[PBEsol] NiAu3In8 (space group Pm-3m): volume = 22.2 Å³ per atom
[PET-MAD-S 1.6+D3(BJ) (machine-learned potential)] K4SiGeP4 (space group I222), uniaxial [001] strain of +1%: volume = 27.2 Å³ per atom
[MACE-MPA-0 (machine-learned potential)] In4As2NP (space group Cm), uniaxial [001] strain of +2%: volume = 24.9 Å³ per atom
[r2SCAN+rVV10] CoPt3Al4 (space group R3), 3 GPa: volume = 13.6 Å³ per atom
[MACE-MPA-0 (machine-learned potential)] InAlSb2 (space group Pmmn): volume = 25.9 Å³ per atom
[WC] MgCdZn2Te2S2 (space group P2): volume = 25.6 Å³ per atom
[r2SCAN] Cs3RbPd2Te4 (space group C2): volume = 38.2 Å³ per atom
[HSE06] BeCdZn2Te4 (space group Cm): volume = 28.7 Å³ per atom